## Si: the Si(001) surface with 1 Br, 1 Cl and 2 H added, structure 71cc8a
PBEsol results
energy from the start: -2.11 eV